formula & functional & remark & result \\
\hline
amorphous Hf56La17Si17Y10 oxide & r2SCAN with HSE06's shift & a learned potential made the glass & calculated Tauc gap energy E$_T$ 5.75 eV; index of refraction (n) for 633 nm light 1.975 \\
SnGeSe glass (atomic ratio Sn:Ge:Se = 12:16:72) & r2SCAN with HSE06's shift & a learned potential made the glass & index of refraction (n) for 1550 nm light 2.536 \\
glassy CoNbSi (atomic ratio Co:Nb:Si = 68:16:16) & DFT (r2SCAN) & a learned potential made the glass & ρ 8.209 g/cc; average coordination number Z 12.4; bond length averaged over all bonds 2.580 Å; energy of formation from the elements -0.0984 eV/atom \\
Zr–Hf–O glass (18.7 at.% Zr, 14.7 at.% Hf and 66.7 at.% O) & r2SCAN with HSE06's shift & a learned potential made the glass & calculated Tauc gap energy E$_T$ 5.10 eV; index of refraction (n) for 633 nm light 2.161 \\
Si$_3$Se$_4$S$_3$ glass & r2SCAN with HSE06's shift & a learned potential made the glass; this method failed a lab check: Tauc gap, between like materials & calculated Tauc gap energy E$_T$ 2.63 eV \\
Al–Si–Ta–O glass (17.4 at.% Al, 8.7 at.% Si, 8.7 at.% Ta and 65.2 at.% O) & DFT (r2SCAN) & a learned potential made the glass & calculated E$_{gap}$ (incl. tail states) 3.81 eV \\
Al–Mg–Zr–O glass (26.9 at.% Al, 9 at.% Mg, 4.9 at.% Zr and 59.2 at.% O) & r2SCAN+rVV10 & a learned potential made the glass & ρ 3.437 g/cc; tensile modulus 137 GPa; average coordination number of the cations 4.76; bond length averaged over all bonds 1.898 Å; energy of formation from the elements -3.23 eV/atom \\
Sn–Zr–Ga–O glass (21.7 at.% Sn, 8.5 at.% Zr, 3.7 at.% Ga and 66 at.% O) & r2SCAN with HSE06's shift & a learned potential made the glass & index of refraction (n) for 633 nm light 2.071 \\
amorphous Ta52Zr48 oxide & r2SCAN with HSE06's shift & a learned potential made the glass & calculated Tauc gap energy E$_T$ 4.78 eV; index of refraction (n) for 633 nm light 2.157 \\
GeTeSe glass (atomic ratio Ge:Te:Se = 5:36:59) & r2SCAN with HSE06's shift & a learned potential made the glass & index of refraction (n) for 1550 nm light 3.677 \\
La–Si–Ti–O glass (17.4 at.% La, 17 at.% Si, 1.8 at.% Ti and 63.8 at.% O) & DFT (r2SCAN) & a learned potential made the glass & form. energy -3.36 eV/atom \\
Ta–W–Nb–O glass (16.2 at.% Ta, 7.4 at.% W, 3.9 at.% Nb and 72.5 at.% O) & r2SCAN with HSE06's shift & a learned potential made the glass & calculated Tauc gap energy E$_T$ 4.05 eV; index of refraction (n) for 633 nm light 2.109 \\
SiSeS glass (atomic ratio Si:Se:S = 15:53:32) & r2SCAN+rVV10 & a learned potential made the glass & ρ 3.165 g/cc; tensile modulus 10.8 GPa; average coordination number Z 2.30; bond length averaged over all bonds 2.240 Å; energy of formation from the elements -0.190 eV/atom \\
amorphous Ga8Se92 & r2SCAN with HSE06's shift & a learned potential made the glass & index of refraction (n) for 1550 nm light 2.673 \\
Zr–Nb–Ta–O glass (22.6 at.% Zr, 6 at.% Nb, 3.2 at.% Ta and 68.2 at.% O) & r2SCAN+rVV10 & a learned potential made the glass & ρ 5.704 g/cc; tensile modulus 119 GPa; average coordination number of the cations 6.41; bond length averaged over all bonds 2.098 Å; energy of formation from the elements -3.42 eV/atom \\
amorphous Hf76Ta19Zr5 oxide & r2SCAN+rVV10 & a learned potential made the glass & ρ 9.092 g/cc; tensile modulus 139 GPa; average coordination number of the cations 6.39; bond length averaged over all bonds 2.087 Å; energy of formation from the elements -3.58 eV/atom \\
Al–Y–Si–O glass (21.6 at.% Al, 14.1 at.% Y, 3.5 at.% Si and 60.7 at.% O) & hybrid DFT (HSE06) & a learned potential made the glass & calculated E$_{gap}$ (incl. tail states) 5.33 eV \\
Zr–Al–Nb–Si–O glass (18.2 at.% Zr, 7.1 at.% Al, 5.4 at.% Nb, 3 at.% Si and 66.4 at.% O) & r2SCAN with HSE06's shift & a learned potential made the glass & calculated Tauc gap energy E$_T$ 4.54 eV; index of refraction (n) for 633 nm light 2.066 \\
glassy FeTaP (atomic ratio Fe:Ta:P = 63:17:20) & DFT (r2SCAN) & a learned potential made the glass & ρ 9.363 g/cc; average coordination number Z 12.1; bond length averaged over all bonds 2.625 Å; energy of formation from the elements -0.164 eV/atom \\
GeTeSe glass (atomic ratio Ge:Te:Se = 35:27:38) & r2SCAN with HSE06's shift & a learned potential made the glass; this method failed a lab check: Tauc gap, between like materials & calculated Tauc gap energy E$_T$ 0.894 eV \\
SbTeS glass (atomic ratio Sb:Te:S = 56:33:11) & r2SCAN+rVV10 & a learned potential made the glass & ρ 5.727 g/cc; tensile modulus 23.5 GPa; average coordination number Z 2.72; bond length averaged over all bonds 2.837 Å; energy of formation from the elements 0.00329 eV/atom \\
amorphous Al37B33Si22Y8 oxide & r2SCAN+rVV10 & a learned potential made the glass & ρ 2.715 g/cc; tensile modulus 76.6 GPa; average coordination number of the cations 4.04; bond length averaged over all bonds 1.723 Å; energy of formation from the elements -2.98 eV/atom \\
amorphous Ge22Se55Te23 & DFT (r2SCAN) & a learned potential made the glass & zero-frequency dielectric constant 12.5 \\
amorphous Si42Ge17Se41 & r2SCAN with HSE06's shift & a learned potential made the glass; this method failed a lab check: Tauc gap, between like materials & calculated Tauc gap energy E$_T$ 1.27 eV \\
Al–Zr–O glass (31.7 at.% Al, 6.9 at.% Zr and 61.4 at.% O) & DFT (r2SCAN) & a learned potential made the glass & zero-frequency dielectric constant 12.2 \\
Hf–La–Al–O–N glass (19 at.% Hf, 11.3 at.% La, 10.1 at.% Al, 38.8 at.% O and 20.9 at.% N) & DFT (r2SCAN) & a learned potential made the glass & zero-frequency dielectric constant 21.9 \\
Zn–Sn–In–Ga–O glass (12 at.% Zn, 11.2 at.% Sn, 9.6 at.% In, 7.2 at.% Ga and 59.8 at.% O) & r2SCAN+rVV10 & a learned potential made the glass & ρ 6.316 g/cc; tensile modulus 110 GPa; average coordination number of the cations 5.21; bond length averaged over all bonds 2.051 Å; energy of formation from the elements -1.77 eV/atom \\
GeSiTeSe glass (atomic ratio Ge:Si:Te:Se = 11:37:13:39) & r2SCAN with HSE06's shift & a learned potential made the glass; this method failed a lab check: Tauc gap, between like materials & calculated Tauc gap energy E$_T$ 1.48 eV \\
amorphous Si63Al23B14 oxide & r2SCAN with HSE06's shift & a learned potential made the glass & calculated Tauc gap energy E$_T$ 7.12 eV; index of refraction (n) for 633 nm light 1.506 \\
Zn–Si–Sn–In–O glass (17.6 at.% Zn, 9.2 at.% Si, 8.8 at.% Sn, 4.4 at.% In and 60.1 at.% O) & r2SCAN with HSE06's shift & a learned potential made the glass & index of refraction (n) for 633 nm light 1.912 \\
amorphous Al31P25Si25B19 oxide & DFT (r2SCAN) & a learned potential made the glass & zero-frequency dielectric constant 4.38 \\
amorphous Al81Hf19 oxynitride with 11% N & r2SCAN+rVV10 & a learned potential made the glass & ρ 4.702 g/cc; tensile modulus 172 GPa; average coordination number of the cations 4.78; bond length averaged over all bonds 1.888 Å; energy of formation from the elements -3.09 eV/atom \\